DFT results

Formula  Symmetry  Case  Theory  Remark  Result
In₂Au₂Sn  P3m1  -  PET-MAD-S 1.6 (machine-learned potential)  -  ΔE_f -0.1 eV atom⁻¹
K₂CdTiO₄  I4̄  +1.12% shear deformation between [001] and [110]  DFT-HSE06  doubtful: it relaxed to a cell whose proportions differ from the given one's by over 8%  computed bandgap 4.5 eV
ZrPtS₄  P2/m  +1% [001] uniaxial strain  PET-OMat-S+D3(BJ) (machine-learned potential)  -  cell volume per atom 20 Å^3/atom
Nb₂V₂CN₃  Cmmm  -  vdW-DF3-opt1  -  N(E) within ~0.2 eV of E_F 0.592 states/eV per atom
Tl₄HClBr₂  P2/m  -  DD-RSH-CAM  -  computed bandgap 2.1 eV
Ti3Ni3PtBi4  Cm  -  SevenNet-0 (machine-learned potential)  -  cell volume per atom 21 Å^3/atom
MgCo₂B₂  I4/mmm  -  DFT (LDA)  -  N(E) within ~0.2 eV of E_F 0.280 states/eV per atom
V₂CrSi₆  C222  -  PET-OMat-S (machine-learned potential)  -  lowest zone-center optical phonon frequency (negative if imaginary) 178.4 cm-1